Calculated properties

Crystal & Symmetry & Theory & Remark & Formation energy per atom [eV/atom] \\
\hline
PbLaNaSeTe$_{2}$ & Cmcm & WC & doubtful: it includes the strain energy of another functional's geometry & -0.99 \\
AlPS$_{4}$ (aluminum thiophosphate) & I222 & rev-vdW-DF2 & - & -0.68 \\
YCuP$_{2}$ & I$\bar{4}$m2 & PBEsol & - & -0.87 \\
Sc$_{3}$GaO$_{6}$ & R$\bar{3}$ & r2SCAN & - & -3.42 \\
TiRu$_{3}$C$_{2}$N$_{2}$ & I4/mmm & HSE06 & doubtful: it includes the strain energy of another functional's geometry & 0.28 \\
TaTiHfNb$_{3}$Si$_{4}$ & Pm & r2SCAN & - & -0.79 \\
V$_{3}$Mn$_{6}$ZnCd$_{2}$ & Cmmm & r2SCAN & doubtful & -0.13 \\
Zn3PI3 & Pm & LDA & - & -0.65 \\
BaPt$_{2}$P$_{4}$ & Immm & rMS-RPBEl & - & -0.69 \\
TlKF$_{2}$ & R$\bar{3}$m & PBEsol & - & -2.18 \\
MgScCu$_{2}$Ag$_{2}$ & Imm2 & r2SCAN & - & -0.13 \\
Ti$_{5}$TaAl$_{2}$C$_{4}$ & P3m1 & r2SCAN & - & -0.90 \\
Cr$_{3}$MnSn$_{2}$ & P4mm & vdW-DF2 & - & 0.51 \\
Al$_{3}$PAs$_{2}$ & P3m1 & PET-OMat-S+D3(BJ) (machine-learned potential) & - & -0.46 \\
CdSc$_{4}$P$_{4}$S & R3m & r2SCAN & - & -1.12 \\
CuAu$_{3}$Ag$_{8}$ & C2/m & r2SCAN & - & -0.02 \\
half-Heusler HfRhAs & - & PBEsol & - & -0.98 \\
Ga$_{2}$C & P6$_{3}$/mmc & optB88-vdW & - & 0.49 \\
C$_{2}$BrNO & P$\bar{1}$ & SevenNet-l3i5+D3(BJ) (machine-learned potential) & - & -0.04 \\
CdHg$_{2}$SeTe$_{2}$ & P3m1 & LDA & - & -0.20 \\
BaSrCa$_{2}$Au$_{4}$Zn$_{4}$ & C2/m & PBEsol & - & -0.56 \\
BaAu$_{2}$AgZn$_{2}$ & P$\bar{3}$m1 & PBEsol & - & -0.39 \\
Ba$_{2}$MgB$_{2}$S$_{6}$ & C2/m & optB88-vdW & doubtful: it includes the strain energy of another functional's geometry & -1.49 \\
LaHCl2 & R3m & r2SCAN+D3(BJ) & - & -2.17 \\
Ba4ZnCuO6 & C2/m & r2SCAN+rVV10 & - & -2.32 \\
Zr$_{4}$TiIn & P4/mmm & MACE-MPA-0 (machine-learned potential) & - & -0.08 \\
CaScTaCu$_{2}$ & I$\bar{4}$m2 & PBEsol & - & 0.25 \\
Sc$_{2}$PdAu & P4/mmm & HSE06 & - & -0.95 \\
Nb$_{2}$Si$_{3}$C$_{5}$ & P3m1 & MACE-MPA-0 (machine-learned potential) & - & -0.01 \\
Cr$_{4}$Mg & I4/m & HSE06 & - & 1.22 \\
BaPtS & P6$_{3}$/mmc & PET-OMAD-S (machine-learned potential) & - & -1.18 \\
Ta2Ru2RhCo3 & C2/m & PET-OMat-S (machine-learned potential) & - & -0.23 \\